First-principles data

Task: estimate the r²SCAN+D3(BJ) result for Ag4Al3 [Cm].
Answer: electronic density of states near the Fermi level (within about 0.2 eV) 0.282 states/eV per atom

Q: What does SG4 give for YPd₂Sn₂ [P4/nmm, tetragonal]?
A: The electronic density of states near the Fermi level (within about 0.2 eV) is 0.559 states/eV per atom.